DFT results

Task: estimate the r²SCAN result for AlSI in P21/c.
Answer: magnetization M 0.0 Bohr magnetons per atom

Task: estimate the r²SCAN result for Mn4C in Pm-3m.
Answer: magnetization M 1.1 Bohr magnetons per atom

Q: What does r²SCAN give for CoCeSi3 in I4mm?
A: The magnetization M is 0.0 Bohr magnetons per atom.

Task: estimate the r2SCAN+rVV10 result for TbLi3Te3 in R-3 (remark: 4f moments left out).
Answer: magnetization M 0.0 Bohr magnetons per atom

Task: estimate the r2SCAN+U+rVV10 result for CoAgF6 in P-1.
Answer: magnetization M 0.0 Bohr magnetons per atom

Q: What does GGA-PBEsol give for Sc6S5 in C2/m?
A: The magnetization M is 0.0 Bohr magnetons per atom.

Task: estimate the r²SCAN result for α-GaPO4.
Answer: magnetization M 0.0 Bohr magnetons per atom

Q: What does r²SCAN give for antiperovskite BiCa3N in Pm-3m?
A: The magnetization M is 0.0 Bohr magnetons per atom.

Q: What does r²SCAN give for ZrHfC in C2/m?
A: The magnetization M is 0.0 Bohr magnetons per atom.

Task: estimate the GGA-PBEsol result for SnFe3C in Pm-3m (remark: the magnetic order is undecided).
Answer: magnetization M 0.0 Bohr magnetons per atom

Task: estimate the r2SCAN+rVV10 result for Zn2Sn2Sb3P in C2.
Answer: magnetization M 0.0 Bohr magnetons per atom

Q: What does r2SCAN+rVV10 give for ZnCd3Te4 in I-42m?
A: The magnetization M is 0.0 Bohr magnetons per atom.

Task: estimate the r²SCAN result for SnIn2O5 in Pnnm.
Answer: magnetization M 0.0 Bohr magnetons per atom

Q: What does r²SCAN give for chalcopyrite SnBeP2?
A: The magnetization M is 0.0 Bohr magnetons per atom.

Q: What does r²SCAN give for double perovskite CaBa2TeO6?
A: The magnetization M is 0.0 Bohr magnetons per atom.

Task: estimate the r²SCAN result for Pd5Mn in P-62m.
Answer: magnetization M 0.9 Bohr magnetons per atom

Task: estimate the r²SCAN result for Mn3Ni in P63/mmc.
Answer: magnetization M 0.9 Bohr magnetons per atom

Task: estimate the r²SCAN result for Ni2MgSc6 in Immm.
Answer: magnetization M 0.0 Bohr magnetons per atom

Task: estimate the r²SCAN result for NiLaAs2 in P4/nmm.
Answer: magnetization M 0.0 Bohr magnetons per atom

Q: What does r²SCAN give for MoTaN in P4/nmm?
A: The magnetization M is 0.0 Bohr magnetons per atom.

Q: What does r²SCAN give for Cr3Cu2SbS8 in R-3m?
A: The magnetization M is 0.0 Bohr magnetons per atom.

Task: estimate the r2SCAN+rVV10 result for InSiTe3 in P-31m.
Answer: magnetization M 0.0 Bohr magnetons per atom

Task: estimate the HSE result for Sc2Cu2O5 in Pna21 (remark: the magnetic order is undecided).
Answer: magnetization M 0.0 Bohr magnetons per atom

Q: What does r²SCAN give for HfSnF6 in Fm-3m?
A: The magnetization M is 0.0 Bohr magnetons per atom.